## cubic ZrCo5 (F-43m)
EAM (force field) results
bulk modulus: 181 GPa

## triclinic C12H4F4Br2O2 (P-1)
r²SCAN+D3(BJ) results
cell volume per atom: 12.8 Å³ per atom

## monoclinic YIrAgAl5 (C2/m), ε_[010] = -1%, uniaxial
SevenNet-0 (machine-learned potential) results
elastic strain energy: 0.320 meV atom⁻¹
applied uniaxial stress (σ > 0 for tension): -0.532 GPa

## hexagonal Ba2Zn2GeSn (P-6m2), ε_[0001] = -1.5%, uniaxial
PBEsol results
remark: doubtful
elastic strain energy: 1.297 meV atom⁻¹

## monoclinic AlAsS2 (P2/c), 3 GPa
r2SCAN results
lattice constant a: 7.869 Å
lattice constant b: 3.367 Å
length of lattice vector c: 5.846 Å
density ρ: 3.677 g/cm3
mean nearest-neighbor separation: 2.382 Å
shortest As–neighbor distance in the first coordination shell: 2.497 Å

## MgMoF6 (Fm-3m)
r2SCAN results
cell volume per atom: 15.1 Å³ per atom

## rhombohedral Co3AsO8 (R-3m), 10 GPa
PBEsol results
cell volume per atom: 9.6 Å³ per atom

## ZnSiN2 (R-3m)
PBEsol results
softest optical mode frequency at q = 0 (negative if unstable): 86.47 cm⁻¹
reflectivity at 589 nm: 46.99 %
refractive index at 589 nm: 3.222
k (589 nm): 2.547
refractive index at 193 nm: 1.661
k (193 nm): 1.531
expt.: ZnSiN2 (Pna21): refractive index 2.205 (film, at 676.4 nm, along c, TE max guided mode, assumed to be n_z)